Simulation summary

DD-r²SCAN + one-dimensional multiphonon theory with HSE06 coupling run on monoclinic HfO2 (space group P21/c), Hg on Hf's site, net spin 1 μB at charge -1 and 0 μB at charge -2 (remark: the host also self-traps holes; other routes probably dominate; near or past the s-wave limit, so it only shows fast capture; depends on where the coupling is taken; such values missed their lab check badly, and real capture can be far faster) finished: direct multiphonon hole capture cross-section at room temperature, charge state -2 = 1.2e-17 cm²
DD-r²SCAN + one-dimensional multiphonon theory with HSE06 coupling run on 4H-SiC (space group P6_3mc), point defect Be_C, at a cubic (k) C lattice site, total spin moment 3 μB in the +1 charge state and 2 μB in the 0 charge state (remark: one charge is never the lowest (negative U); the same atoms are lower as another defect; the spin is unsure; from an extrapolated curve; such values missed their lab check badly, and real capture can be far faster) finished: direct multiphonon hole capture cross-section at room temperature, charge state 0 = 6.9e-18 cm²
HISS + one-dimensional multiphonon theory with HSE06 coupling run on wurtzite GaN (space group P6_3mc), point defect Ga_N, total magnetic moment 2 μB for q = 0 and 1 μB for q = -1 (remark: the carrier changes its orbital on the way; from an extrapolated curve; other routes probably dominate; such values missed their lab check badly, and real capture can be far faster) finished: direct multiphonon-emission cross section for conduction-band electron capture at room temperature, q = 0 = 1.3e-17 cm²
DD-r²SCAN + one-dimensional multiphonon theory with HSE06 coupling run on beta-Si3N4, point defect Hg_Si, total magnetic moment 2 μB for q = 0 and 1 μB for q = -1 (remark: from an extrapolated curve; near or past the s-wave limit, so it only shows fast capture; depends on where the coupling is taken; such values missed their lab check badly, and real capture can be far faster) finished: direct multiphonon hole capture cross-section at room temperature, charge state -1 = 9.1e-15 cm²
DD-r²SCAN + one-dimensional multiphonon theory with HSE06 coupling run on cubic diamond (C), point defect Va_C, total magnetic moment 3 μB for q = -1 and 2 μB for q = -2 (remark: from an extrapolated curve; other routes probably dominate; such values missed their lab check badly, and real capture can be far faster) finished: direct multiphonon-emission cross section for conduction-band electron capture at room temperature, q = -1 = 1.9e-21 cm²
HISS + one-dimensional multiphonon theory with HSE06 coupling run on diamond cubic Si (space group Fd-3m), B_Si-Zn_Si, total magnetic moment 1 μB for q = 0 and 0 μB for q = -1 (remark: the spin is unsure; from an extrapolated curve; other routes probably dominate; such values missed their lab check badly, and real capture can be far faster) finished: direct multiphonon hole capture cross-section at room temperature, charge state -1 = 6.9e-14 cm²
HSE06 + one-dimensional multiphonon theory run on InGaZnO4 (space group P2/m), N_O-Va_O, ordered-cation model, one O site coordinated by 2 Ga and 2 Zn at 2.03 Å on average, another O site by 3 In and 1 Zn at 2.12 Å on average, total magnetization 1 μB (q = +2) and 0 μB (q = +1), q = +1 in a metastable geometry (remark: the pair isn't bound at some charges; such values missed their lab check badly, and real capture can be far faster) finished: direct multiphonon-emission cross section for conduction-band electron capture at room temperature, q = +2 = 3.3e-14 cm², direct multiphonon-emission cross section for conduction-band electron capture at 150 K, q = +2 = 3.6e-14 cm², direct multiphonon-emission cross section for conduction-band electron capture at 450 K, q = +2 = 3.2e-14 cm², Cn (300 K, direct multiphonon capture, defect charge q = +2 before capture) = 7.7e-07 cm³/s, thermal activation energy of σn near 300 K, electron capture at q = +2 = 0.00 eV, direct multiphonon hole capture cross-section at room temperature, charge state +1 = 1.7e-19 cm²
r²SCAN + one-dimensional multiphonon theory with HSE06 coupling run on wurtzite AlN (space group P63mc), Ru on Al's site, net spin 1 μB at charge 0 and 2 μB at charge -1 (remark: the spin is unsure; other routes probably dominate; such values missed their lab check badly, and real capture can be far faster) finished: direct multiphonon-emission cross section for conduction-band electron capture at room temperature, q = 0 = 9.4e-22 cm²